| formula | symmetry | case | functional | result |
|---|---|---|---|---|
| rutile iridium oxide | - | - | SCAN | near-Fermi-level density of states (DOS, window half-width ≈ 0.2 eV) 0.467 states/eV per atom |
| HfNbGe$_{2}$ | No. 166 | - | LDA (VWN) | near-Fermi-level density of states (DOS, window half-width ≈ 0.2 eV) 0.583 states/eV per atom; average electron speed at the Fermi level 3.917 10⁵ m/s |
| NaGdGa6 | P4/mmm | -3% biaxial strain in the (110) plane | DFT-PBE | near-Fermi-level density of states (DOS, window half-width ≈ 0.2 eV) 0.473 states/eV per atom; electron spin polarization in an energy window around E$_{F}$ -6.88 %; max. atomic spin moment m$_{s}$ 6.794 μB; strain energy 10.74 meV per atom; mean in-plane stress (negative in compression) -2.934 GPa |
| Sn$_{2}$CGe | No. 25 | at 4.5 gigapascals | LDA+SOC | near-Fermi-level density of states (DOS, window half-width ≈ 0.2 eV) 0.277 states/eV per atom; average electron speed at the Fermi level 7.963 10⁵ m/s |
| CaMn$_{2}$PAs | No. 156 | at 4 gigapascals | r2SCAN+rVV10 | near-Fermi-level density of states (DOS, window half-width ≈ 0.2 eV) 0.085 states/eV per atom; max. atomic spin moment m$_{s}$ 3.970 μB |
| TaWSe$_{4}$ | No. 187 | (0001)-plane biaxial strain: +4.5% | rev-vdW-DF2 | near-Fermi-level density of states (DOS, window half-width ≈ 0.2 eV) 0.462 states/eV per atom; strain energy 52.18 meV per atom; mean in-plane stress (negative in compression) 8.213 GPa |
| MnFe6Pt2Co | P4mm | - | DFT-PBEsol | near-Fermi-level density of states (DOS, window half-width ≈ 0.2 eV) 0.958 states/eV per atom; electron spin polarization in an energy window around E$_{F}$ -12.27 %; max. atomic spin moment m$_{s}$ 2.906 μB |
| Fe2CoAl | P4/mmm | - | revPBE | near-Fermi-level density of states (DOS, window half-width ≈ 0.2 eV) 0.905 states/eV per atom; average electron speed at the Fermi level 2.495 10⁵ m/s; electron spin polarization in an energy window around E$_{F}$ -59.13 %; max. atomic spin moment m$_{s}$ 2.031 μB |
| WReS$_{4}$ | No. 187 | at 6 gigapascals | r2SCAN+rVV10 | near-Fermi-level density of states (DOS, window half-width ≈ 0.2 eV) 0.418 states/eV per atom; electron spin polarization in an energy window around E$_{F}$ 26.16 %; max. atomic spin moment m$_{s}$ 0.514 μB |
| PtNi$_{3}$Cu$_{2}$Al$_{4}$ | No. 156 | (10-10)-plane biaxial strain: +1% | DFT-PBEsol | near-Fermi-level density of states (DOS, window half-width ≈ 0.2 eV) 0.516 states/eV per atom; strain energy 1.944 meV per atom; mean in-plane stress (negative in compression) 2.325 GPa |
| Ga$_{2}$PN | No. 160 | - | DFT-PBE | near-Fermi-level density of states (DOS, window half-width ≈ 0.2 eV) 0.079 states/eV per atom |
| CoAgIn5Sn intermetallic | P4mm, No. 99 | 1.5 GPa | DFT-r2SCAN | near-Fermi-level density of states (DOS, window half-width ≈ 0.2 eV) 0.417 states/eV per atom; electron spin polarization in an energy window around E$_{F}$ -14.57 %; max. atomic spin moment m$_{s}$ 0.957 μB |
| FeNiB2 | Amm2 | +0.75% uniaxial strain along [100] | DFT-PBE | near-Fermi-level density of states (DOS, window half-width ≈ 0.2 eV) 0.396 states/eV per atom; average electron speed at the Fermi level 3.403 10⁵ m/s; electron spin polarization in an energy window around E$_{F}$ 9.49 %; max. atomic spin moment m$_{s}$ 1.170 μB; strain energy 0.459 meV per atom; uniaxial stress (+ tensile, − compressive) 2.252 GPa |
| HfPt$_{5}$ | No. 216 | at 10 gigapascals | DFT-PBEsol | near-Fermi-level density of states (DOS, window half-width ≈ 0.2 eV) 0.532 states/eV per atom |
| InAgB2C2 | P-3m1 | - | DFT-PBEsol | near-Fermi-level density of states (DOS, window half-width ≈ 0.2 eV) 0.184 states/eV per atom |
| Hf$_{5}$MoC$_{4}$ | No. 164 | at 8 gigapascals | DFT-PBEsol | near-Fermi-level density of states (DOS, window half-width ≈ 0.2 eV) 0.376 states/eV per atom |